Simulation summary

Within r2SCAN+rVV10, Sr₄Ni₃Bi₈ (space group P4̄m2) is found to have a dNN(Ni–Bi) of 2.54 angstrom, a smallest bismuth–bismuth separation d_min of 3.22 angstrom and a dNN(Sr–Ni) of 3.38 angstrom.

In₉Sn₂Bi (space group P4/mmm) was studied in r2SCAN meta-GGA, where its dNN(In–Sn) equals 3.33 angstrom, its smallest indium–indium separation d_min equals 3.35 angstrom and its dNN(In–Bi) equals 3.38 angstrom.

LaAu₃Al₂ (space group Cmmm) was studied in r2SCAN meta-GGA, where its dNN(Au–Al) equals 2.69 angstrom and its dNN(La–Au) equals 3.14 angstrom.

Nb₄Pt₅Ge₅ (space group I4̄) was studied in r2SCAN meta-GGA, where its dNN(Nb–Pt) equals 2.55 angstrom and its dNN(Pt–Ge) equals 2.57 angstrom.

Within r2SCAN+rVV10, Rb2CeThSe4 (space group P2/m) is found to have a dNN(Th–Se) of 2.94 angstrom, a dNN(Ce–Se) of 3.01 angstrom and a dNN(Rb–Se) of 3.38 angstrom.

Within r2SCAN+rVV10, RbCuZrTe3 (space group P21/m) is found to have a dNN(Cu–Te) of 2.60 angstrom, a dNN(Zr–Te) of 2.83 angstrom and a dNN(Rb–Te) of 3.56 angstrom.

BaIn(BO3)F2 (space group P63/m) was studied in r2SCAN meta-GGA, where its dNN(B–O) equals 1.37 angstrom, its dNN(In–O) equals 2.08 angstrom, its dNN(In–F) equals 2.11 angstrom and its dNN(Ba–F) equals 2.92 angstrom.

Y₅IrIn₂ (space group Pnma) was studied in r2SCAN meta-GGA, where its dNN(Y–Ir) equals 2.80 angstrom and its dNN(Y–In) equals 3.15 angstrom.

Within r2SCAN+rVV10, AgGeO₃ (space group Pmma) is found to have a dNN(Ge–O) of 1.75 angstrom and a dNN(Ag–O) of 2.10 angstrom.

Within r2SCAN meta-GGA, Ni₆Zn₂N (space group P4/mmm) is found to have a dNN(Ni–N) of 1.84 angstrom, a smallest nickel–nickel separation d_min of 2.49 angstrom and a dNN(Ni–Zn) of 2.49 angstrom.

HfTi4Ru (space group C2/m) was studied in r2SCAN meta-GGA, where its dNN(Ti–Ru) equals 2.51 angstrom and its dNN(Hf–Ru) equals 2.77 angstrom.

Within r2SCAN meta-GGA, Ru₂Rh₃Pt₂ (space group C2/m) is found to have a dNN(Rh–Pt) of 2.67 angstrom, a smallest rhodium–rhodium separation d_min of 2.67 angstrom and a smallest ruthenium–ruthenium separation d_min of 2.68 angstrom.

Within r2SCAN meta-GGA, YVGe (space group P4/nmm) is found to have a dNN(V–Ge) of 2.60 angstrom and a dNN(Y–Ge) of 2.91 angstrom.

Within r2SCAN meta-GGA, K₃Ag₂F₇ (space group Ccce) is found to have a dNN(Ag–F) of 2.14 angstrom and a dNN(K–F) of 2.55 angstrom.

Within r2SCAN+rVV10, LiInGaI₃ (space group P2₁/m) is found to have a dNN(Li–I) of 2.75 angstrom, a dNN(Ga–I) of 3.13 angstrom and a dNN(In–I) of 3.35 angstrom.

Ca₂RuO₄ (dicalcium ruthenate) (space group I4/mmm) was studied in r2SCAN meta-GGA, where its dNN(Ru–O) equals 1.92 angstrom and its dNN(Ca–O) equals 2.21 angstrom.

Within r2SCAN meta-GGA, U₃Fe₂Ge₇ (space group Cmmm) is found to have a dNN(Fe–Ge) of 2.31 angstrom and a dNN(U–Ge) of 2.97 angstrom.

Sr₆Pt(CN₂)₂N₃ (space group P2₁2₁2) was studied in r2SCAN meta-GGA, where its dNN(C–N) equals 1.23 angstrom, its dNN(Pt–N) equals 2.01 angstrom and its dNN(Sr–N) equals 2.52 angstrom.

Within r2SCAN meta-GGA, Ti₂CoPt (space group P2/m) is found to have a dNN(Ti–Co) of 2.49 angstrom and a dNN(Ti–Pt) of 2.66 angstrom.

CaMn₂(PO₄)₂ (space group C2/c) was studied in r2SCAN+U, where its dNN(P–O) equals 1.52 angstrom, its dNN(Mn–O) equals 2.03 angstrom and its dNN(Ca–O) equals 2.31 angstrom.

CaY₂IrO₆ (space group P2₁/c) was studied in r2SCAN meta-GGA, where its dNN(Ir–O) equals 1.99 angstrom, its dNN(Y–O) equals 2.21 angstrom and its dNN(Ca–O) equals 2.23 angstrom.

BiIn₄SnSe₈ (space group R3m) was studied in r2SCAN+rVV10, where its dNN(In–Se) equals 2.70 angstrom, its dNN(Sn–Se) equals 2.76 angstrom and its dNN(Bi–Se) equals 2.92 angstrom.

Within r2SCAN meta-GGA, LaRh₅P₃ (space group Cmcm) is found to have a dNN(Rh–P) of 2.20 angstrom and a dNN(La–P) of 3.22 angstrom.

Within r2SCAN meta-GGA, CaLa2Pd4Ga3 (space group P-4m2) is found to have a dNN(Pd–Ga) of 2.53 angstrom, a dNN(Ca–Pd) of 2.80 angstrom and a dNN(La–Ga) of 3.29 angstrom.

Ir3ZnB2 (space group Pmma) was studied in r2SCAN meta-GGA, where its dNN(Ir–B) equals 2.09 angstrom and its dNN(Zn–B) equals 2.58 angstrom.

K5CoO2Se (space group P4/mmm) was studied in r2SCAN+rVV10, where its dNN(Co–O) equals 1.73 angstrom, its dNN(K–O) equals 2.61 angstrom and its dNN(K–Se) equals 3.48 angstrom.

Within r2SCAN+rVV10, ZrTeS (space group R3m) is found to have a dNN(Zr–S) of 2.56 angstrom and a dNN(Zr–Te) of 2.92 angstrom.

Within r2SCAN meta-GGA, Pd₅Au₄Bi (space group P4/mmm) is found to have a dNN(Pd–Au) of 2.79 angstrom and a dNN(Pd–Bi) of 2.89 angstrom.

Ta3Si (space group P42/n) was studied in r2SCAN meta-GGA, where its dNN(Ta–Si) equals 2.57 angstrom.

Within r2SCAN meta-GGA, Pd₈CuBi₂ (space group C2/m) is found to have a dNN(Pd–Cu) of 2.65 angstrom and a dNN(Pd–Bi) of 2.73 angstrom.

Within r2SCAN meta-GGA, Sc₂RhAg (space group P4/mmm) is found to have a dNN(Sc–Rh) of 2.79 angstrom and a dNN(Sc–Ag) of 2.96 angstrom.

Within r2SCAN meta-GGA, K₃VMo₃O₁₃·2H₂O (space group C2/m) is found to have a dNN(O–H) of 0.97 angstrom, a dNN(V–O) of 1.62 angstrom, a dNN(Mo–O) of 1.71 angstrom and a dNN(K–O) of 2.61 angstrom.